Simulation summary

Crystal & Space group & Case & Functional & Remark & Result \\
\hline
Ga₂K₂S₃Se & R3m & in the Tl₂Ga₂S₃Se lattice & r2SCAN+D3(BJ) & - & average nearest-neighbor distance 2.614 Å; average nearest-neighbor distance at the 4-coordinate K site 2.923 Å \\
AgPt₅ & P4/mmm & +0.8% (100) biaxial strain & MACE-MPA-0 (machine-learned potential) & - & mean atomic volume 16.1 Å^3/atom \\
LaMn2Sn2 & I4/mmm & - & PET-OMat-S (machine-learned potential) & - & bulk elastic modulus 53 GPa \\
GaIr₂Ti & I4/mmm & - & DFT (PBEsol) & - & C13 195.0 GPa; C33 372.6 GPa; C44 119.3 GPa; Hill-averaged Poisson ratio 0.306; aggregate compressional wave velocity V_P 5.248 km s⁻¹; transverse elastic wave velocity in the polycrystal 2.773 km s⁻¹ \\
C2H4N2Te2 & P21/c & - & HISS+SOC & doubtful & reciprocal of the direction-averaged inverse hole effective mass 2.039 m0 \\
NbScLu₂O₇ & Cm & - & DFT (r2SCAN) & - & mean atomic volume 15.3 Å^3/atom \\
GaAl₅In₂Te₄S₄ & Cm & - & B3LYP & - & calculated minimum direct band gap 1.099 eV \\
W₈Nb & I4/mmm & - & OFR2 & - & near-Fermi-level density of states (DOS, window half-width ≈ 0.2 eV) 0.411 states/eV per atom \\
Mo₂VPt₂Se₁₀ & P3̄m1 & - & rVV10 & - & E_f -0.36 eV/atom \\
Fe₆BSi₂ & P6̄2m & biaxially strained by +3% in the (0001) plane, cell otherwise fixed & DFT (r2SCAN) & - & average nearest-neighbor distance 2.292 Å; minimum first-shell distance around Fe 2.123 Å; longest Fe–X distance (X = first-shell neighbor) 2.937 Å \\
Zr₄N₃O & Cmmm & - & SevenNet-l3i5 (machine-learned potential) & - & E_f -1.89 eV/atom \\
GeSn₂Se₂Te & Fmm2 & - & PET-OMat-S (machine-learned potential) & - & mean atomic volume 27.9 Å^3/atom \\